Simulation summary

r²SCAN predicts that the TaAu5(10-10) surface (space group P-62m, no. 189) (film thickness 12.8 Å) has an avg. NN distance r_NN of 2.755 angstrom, a film thickness t from the outermost nuclear positions of 11.44 angstrom and a shortest interatomic distance of 2.708 angstrom.
r²SCAN predicts that the Sr3Cu2O5(010) surface (space group Immm, no. 71) (film thickness 5.9 Å) has an avg. NN distance r_NN of 2.089 angstrom, a film thickness t from the outermost nuclear positions of 4.216 angstrom and a shortest interatomic distance of 1.869 angstrom.
r²SCAN predicts that the tetragonal Heusler MnRh2Sb(100) surface (film thickness 6.1 Å) has an avg. NN distance r_NN of 2.654 angstrom, a film thickness t from the outermost nuclear positions of 4.419 angstrom and a shortest interatomic distance of 2.559 angstrom.
GGA-PBEsol gives the NiBi4(101) surface (space group P4/nbm, no. 125) (film thickness 9.0 Å) an avg. NN distance r_NN of 2.665 angstrom, a film thickness t from the outermost nuclear positions of 7.056 angstrom and a shortest interatomic distance of 2.587 angstrom.